Sc<sub>3</sub>AlO (No. 47)
functional: PBEsol
DOS within ~0.4 eV of E<sub>F</sub>: 0.599 states/eV per atom
Voigt–Reuss–Hill shear modulus: 51.38 GPa
VRH Young's modulus: 131.1 GPa
Hill-averaged Poisson ratio: 0.276
v<sub>L</sub> (polycrystal): 6.854 km/s
polycrystalline shear wave velocity: 3.813 km/s

TiNbCo<sub>4</sub> (No. 12), neutral Nb vacancy (VNb), 36-atom supercell
functional: PBEsol
average outward breathing displacement of the defect's nearest neighbours: -0.048 angstrom
largest displacement of a host atom: 0.387 angstrom

Cu2GeS3 (Imm2)
functional: PBEsol
DOS within ~0.2 eV of E<sub>F</sub>: 0.097 states/eV per atom

AlB2-type ZrB2 (P6/mmm), Gd substituting for Zr, 1 in 8
functional: MACE-MPA-0 (machine-learned potential)
substitution energy E<sub>sub</sub>: 1.86 eV

MnCo<sub>2</sub>Ga<sub>4</sub> (No. 123)
functional: PBEsol+DMFT
maximum PM-phase persistent d-shell moment: 2.281 Bohr magnetons
maximum short-time (τ = 0) d-shell moment: 2.796 Bohr magnetons

Cd<sub>2</sub>Zn<sub>3</sub>S<sub>2</sub>Se<sub>3</sub> (No. 44), Sb-on-Zn substitution (SbZn) (next to 2 S and 2 Se), substituted fraction x = 1/9
functional: r²SCAN
total spin moment per cell: 0.958 Bohr magnetons
largest single-site spin moment (m<sub>max</sub>): 0.292 Bohr magnetons

BaRhIn<sub>2</sub>, (001) film, around 8 angstroms thick, outermost indium swapped out for aluminum
functional: LDA
work function: 3.80 eV

scandium thiophosphate, Pb-on-Sc substitution (PbSc) in a sheet, substituted fraction x = 1/6
functional: LDA
remark: doubtful: it includes the strain energy of another functional's geometry
substitution energy E<sub>sub</sub>: 5.12 eV

LaNiO<sub>6</sub>I(11-20) (No. 149), 5.2 Å slab
functional: CHGNet 0.3.0+D3(BJ) (machine-learned potential)
surface energy: 1.06 J m⁻²

Sr2CaPt8Pd (C2/m), neutral Pt vacancy (7-fold site), 36-atom cell
functional: r²SCAN
average outward breathing displacement of the defect's nearest neighbours: -0.029 angstrom
largest displacement of a host atom: 0.208 angstrom

GaAl<sub>6</sub>Sb<sub>7</sub> (No. 160), neutral Sb vacancy (VSb) (site 2 of 7), 42-atom supercell
functional: r²SCAN
remark: doubtful
average outward breathing displacement of the defect's nearest neighbours: -0.345 angstrom
largest displacement of a host atom: 0.631 angstrom

ordered InTe<sub>0.5</sub>S<sub>0.5</sub>, sheet
functional: sX-LDA
calculated max. energy gap near E<sub>F</sub>: 1.274 eV
calculated gap between the highest occupied and lowest unoccupied levels: 1.274 eV

L10 NiFe (No. 123)
functional: BEEF-vdW
DOS within ~0.4 eV of E<sub>F</sub>: 0.741 states/eV per atom
spin polarization P close to the Fermi level: -37.67 %
largest single-site spin moment (m<sub>max</sub>): 2.597 Bohr magnetons
measured: Fe0.5Ni0.5 (alloy, Fm-3m): ordered moment = 2.54 μB (single crystal, for Fe, 300 K, disordered, neutron scattering)

Rh<sub>2</sub>Ga<sub>5</sub> (No. 15)
functional: PBEsol
remark: without LO-TO splitting
maximum zone-center phonon frequency (no LO-TO splitting): 293 1/cm

LiLa<sub>2</sub>FeO<sub>6</sub> (No. 148), W-on-Fe substitution (WFe), substituted fraction x = 1/4
functional: r²SCAN
remark: not the ground state; doubtful: the run may have ended in a false, metastable or unconverged electronic or spin state
largest single-site spin moment (m<sub>max</sub>): 2.225 Bohr magnetons

PdNi<sub>4</sub>(100) (No. 12), 7.2 Å slab
functional: PBEsol+SOC
DOS within ~0.2 eV of E<sub>F</sub>: 1.738 states/eV per atom
largest single-site spin moment (m<sub>max</sub>): 0.746 Bohr magnetons
largest orbital moment magnitude on any atom: 0.098 Bohr magnetons